{"compound": "RuSr3Sb2O6", "space_group": "#164", "method": "PBEsol", "density of states within about 0.4 eV of the Fermi level [states/eV per atom]": 0.362}
{"compound": "Nb12MoAl3", "space_group": "Pmmm", "method": "r2SCAN", "density of states within about 0.4 eV of the Fermi level [states/eV per atom]": 0.946}
{"compound": "Nb5TaC3", "space_group": "#146", "system": "neutral niobium vacancy (site 2 of 3), 36-atom cell", "method": "r2SCAN", "density of states within about 0.4 eV of the Fermi level [states/eV per atom]": 0.491}
{"compound": "Sc5Co2Te", "space_group": "Fmmm", "system": "neutral Sc-on-Co antisite, 32-atom cell", "method": "PBEsol", "density of states within about 0.4 eV of the Fermi level [states/eV per atom]": 1.026}